First-principles data

interstitial H near the interface of ZrO2/SiO2 on Si(001), 1.4 Å into the amorphous ZrO2 from interface 3, the second interface of SiO2 with ZrO2, bonded to 1 O at charge +1, bonded to 2 Zr at charge -1 by HSE06 hybrid DFT (remark: one site in one model; not converged with the cell's size; this method missed its lab check) → Fermi energy relative to the Si VBM at which charge states +1 and -1 are equally stable 0.52 eV, energy from the +1/-1 defect level up to the conduction band minimum of silicon 0.61 eV, thermodynamic transition level ε(+1/-1) relative to the valence band maximum of amorphous ZrO2 3.79 eV, depth of the (+1/-1) defect level below the conduction band edge of amorphous ZrO2 1.27 eV, thermodynamic transition level ε(+1/-1) relative to the valence band maximum of amorphous SiO2 4.37 eV, depth of the (+1/-1) defect level below the conduction band edge of amorphous SiO2 3.11 eV
individual Ti adatom at the Ru(0001) B-step with triangular microfacets by transition-state theory on PBEsol (remark: the same calculation in r2SCAN+rVV10 missed its lab check on barriers) → rate constant k(25 °C) per path for descent of the step by hopping 0.022 s⁻¹, rate constant k(100 °C) per path for descent of the step by hopping 16 s⁻¹, rate constant k(250 °C) per path for descent of the step by hopping 28000 s⁻¹, rate constant k(400 °C) per path for descent of the step by hopping 1.7e+06 s⁻¹
m-ZrO2, Ti_Zr-La_Zr, charge -2, spin 1/2, about C1 symmetry, nucleus: Zr with 7 O at 2.05 to 2.32 Å, 3.55 Å from the atom with the most spin by r2SCAN on HSE06 geometries (remark: hardly checked against measurements for such a metal; the isotropic part is numerically unsure by about 3 MHz; the isotropic part lacks core polarization; in a test radical the isotropic part was over 25% off the all-electron value) → isotropic hyperfine parameter a for zirconium-91 -3.55 MHz
H2O on (CH3)3CN-precovered Mo(110) (2.9 (CH3)3CN/nm²), 1.75 nm² cell by optB88-vdW//rev-vdW-DF2 (remark: the same calculation in rev-vdW-DF2 missed its lab check on clean surfaces) → adsorption energy E_ads (negative = bound) -0.53 eV
InN (P63mc), wurtzite structure, in tension along [2-1-10], other stresses relaxed by RPBE (remark: not checked against measurements) → nominal tensile strain at the stress maximum 22.5 %
an O vacancy with 2 La in place of 2 Hf beside it near the interface of monoclinic HfO2(001) on amorphous SiO2, 0.7 Å into the monoclinic HfO2 from interface 1 by HISS (remark: one site in one model; involves a charge at which the stack's own anions bond to each other; the same calculation in HSE06 missed its lab check) → (+2/0) charge transition level above the VBM of monoclinic HfO2 1.00 eV
reaction Ni(iPr-dad)* → Ni* + iPr-dad* on Al-terminated Ni2Al3(10-11), iPr-dad: 1,4-diisopropyl-1,4-diazabutadiene by harmonic transition-state theory on optB88-vdW//rev-vdW-DF2 (remark: the same calculation in rev-vdW-DF2 missed its lab check on barriers; the surface itself rearranges; the barrier may be far too high, as the top wasn't joined to the reactant; no saddle, as the path falls straight to the products) → log10 kb (s⁻¹ per site, unit coverages) at 300 °C 7.6
hexagonal MoP (P-6m2), isolated 0.65 nm thick (11-20) slab, 4 atomic layers, with 5.6 O atoms/nm² adsorbed in an ordered layer on the top face, 300 K, current along [0001] by RPBE on rescaled r2SCAN geometries (remark: not checked against measurements; a lower magnetic state may have been missed; functionals differ widely on its moments; very sensitive to the Fermi level) → ballistic conductance per unit width 3.57 G₀/nm, ballistic conductance per unit cross-sectional area 0.424 ×10¹⁵ S/m², bulk-normalized ballistic conductance per area 0.576, CRTA conductivity divided by the bulk value at identical τ 0.351, majority-spin ballistic conductance fraction G_maj/(G_maj + G_min) 39 %, ballistic conductance normalized to the clean-film value in the same crystallographic direction 0.652